| Crystal | Space group | Functional | Result |
|---|---|---|---|
| Li4FeCr3O8 | C2/m | r2SCAN+U | field gradient Vzz (Fe) 1.19 ×10²¹ V/m²; field gradient's asymmetry (Fe) 0.42 |
| Fr₂AuCl₄ | P4/mmm | r2SCAN+rVV10 | Neel temperature 24 K; mean field temperature 45 K; Curie Weiss temperature -45 K; magnon bandwidth 23 meV; fastest magnon speed 19 km/s; slowest magnon speed 1.6 km/s |
| gamma-Ce₃Al | - | DFT (r2SCAN) | mean Bader charge (Ce) 0.38 e; mean Bader charge (Al) -1.14 e |
| CaCuAu4Zn2 | R-3m | DFT (r2SCAN) | field gradient Vzz (Ca) -0.19 ×10²¹ V/m²; field gradient's asymmetry (Ca) 0.00; quadrupole coupling size (Ca) 0.190 MHz; highest NQR line (Ca) 0.041 MHz; field gradient Vzz (Zn) 4.03 ×10²¹ V/m²; field gradient's asymmetry (Zn) 0.00 |